{"compound": "dissociation of adsorbed CH3C(CH)NH2 into adsorbed CH3C(C)NH2 and H on Co(0001)", "method": "rev-vdW-DF2", "remark": "this method missed its lab check", "activation energy from the adsorbed reactant [eV]": 0.45}